amorphous InGaZnO₄ with a low mass density of 5.24 g cm⁻³, O atom (bonded to 2 Ga and 1 Zn; 3.05 Å from the defect) at an O vacancy (charge 0; the missing O was bonded to 1 In, 1 Ga and 1 Zn; nearest metals Zn at 1.7 Å, In at 1.7 Å, Ga at 2.8 Å, In at 3.1 Å and Ga at 3.3 Å) by LAK on r²SCAN geometries (remark: such values missed their lab check; a learned potential made the glass) => ¹⁷O C_Q 4.66 MHz